{"compound": "tetragonal GaFeLa2C", "space_group": "#123", "method": "r2SCAN+rVV10", "density of states within about 0.4 eV of the Fermi level [states/eV per atom]": 0.732, "spin polarisation near the Fermi level [%]": -6.10, "largest spin moment on one atom [μB]": 1.924}
{"compound": "tetragonal AgPtY2", "space_group": "#123", "method": "r2SCAN+SOC", "calculated band gap [eV]": 0.00}
{"compound": "tetragonal Au4MgSr2Si3", "space_group": "#115", "method": "PBEsol", "density of states within about 0.4 eV of the Fermi level [states/eV per atom]": 0.388}
{"compound": "cubic CoRuZrSc", "space_group": "#216", "system": "palladium-for-cobalt substitution (PdCo), 1 out of 8", "method": "r2SCAN+rVV10", "remark": "doubtful: the cells may be in different spin or electronic states, so their differences needn't come from the stated change", "substitution energy [eV]": -2.28}